| Compound | Space group | Functional | Remark | Magnetic moment [μB/atom] |
|---|---|---|---|---|
| cubic Mn3Ni2Si | Fd-3m, No. 227 | DFT-r2SCAN | the magnetic order is undecided | 0.70 |
| trigonal NbMoC | P3m1, No. 156 | DFT-r2SCAN | - | 0.00 |
| rhombohedral Ca3IrO6 | R-3, No. 148 | DFT-r2SCAN | - | 0.00 |
| calcite-type indium(III) borate | R-3c, No. 167 | r2SCANh | - | 0.00 |